DFT results

PET-MAD-S 1.6 (machine-learned potential) run on Rh₂Cu₃ (space group R3̄m), (0001) plane strained biaxially by +1.5%, remaining dimensions unchanged finished: strain energy = 6.794 meV/atom, avg. in-plane stress (+ = tension) = 5.549 GPa
r2SCAN run on MgSnN₂ (space group I4̄2d), +2% [100] uniaxial strain finished: strain energy = 1.626 meV/atom, uniaxial stress σ (positive in tension) = 2.026 GPa
PET-MAD-S 1.6+D3(BJ) (machine-learned potential) run on ordered Rb₂S₀.₅Se₀.₅ (space group P4/mmm), biaxially strained by +0.5% in the (001) plane finished: strain energy = 0.201 meV/atom, avg. in-plane stress (+ = tension) = 0.160 GPa
LDA+U run on Li2TiN2 (space group P-3m1), +2.4% uniaxial strain along [1-100], other dimensions held finished: strain energy = 5.878 meV/atom, uniaxial stress σ (positive in tension) = 9.091 GPa
PET-OMAD-S (machine-learned potential) run on Mg₂AgGaTe₄ (space group I4̄2m), +3% [001] uniaxial strain finished: strain energy = 2.521 meV/atom, uniaxial stress σ (positive in tension) = 0.864 GPa
r²SCAN+D3(BJ) run on Cs₃H₂F (space group Immm), biaxially strained by +0.75% in the (001) plane finished: strain energy = 0.275 meV/atom, avg. in-plane stress (+ = tension) = 0.198 GPa
r2SCAN run on La₂O₂Te (space group I4/mmm), +2.25% [110] uniaxial strain, lateral dimensions fixed finished: strain energy = 4.844 meV/atom, uniaxial stress σ (positive in tension) = 3.189 GPa
PET-OMat-S+D3(BJ) (machine-learned potential) run on AlBNP (space group Pmc2₁), biaxially strained by -1.5% in the (100) plane finished: strain energy = 6.295 meV/atom, avg. in-plane stress (+ = tension) = -6.001 GPa